Task: estimate the DFT (LDA) result for C₃₀H₁₂S₄ (P-1) (remark: doubtful).
Answer: hole eff. mass (directional harmonic avg.) 6.707 m_0

Q: What does DFT-PBEsol give for InB3N4 (Amm2)?
A: The hole eff. mass (directional harmonic avg.) is 0.588 m_0.

Q: What does GLLB-SC give for POF (P2₁) (+1.2% uniaxial strain along [001])?
A: The hole eff. mass (directional harmonic avg.) is 1.432 m_0.

Q: What does mBJ give for NaBiZr₂O₆ (C2/m)?
A: The hole eff. mass (directional harmonic avg.) is 1.691 m_0.

Q: What does r²SCAN+D3(BJ) give for C₂₈H₁₆N₂ (C2/c) (+1.2% shear strain between [010] and [001]) (remark: doubtful)?
A: The hole eff. mass (directional harmonic avg.) is 4.755 m_0.

Q: What does MN12-L give for MgHg₂Be₂S₅ (I-4m2)?
A: The hole eff. mass (directional harmonic avg.) is 0.543 m_0.

Task: estimate the r²SCAN+D3(BJ) result for C₄F₆ (R-3m) (at 4.5 GPa) (remark: doubtful).
Answer: hole eff. mass (directional harmonic avg.) 5.198 m_0

Q: What does MS2 give for SrBa2Te3 (P-3m1) (on the lattice of SrPb2Te3)?
A: The hole eff. mass (directional harmonic avg.) is 0.343 m_0.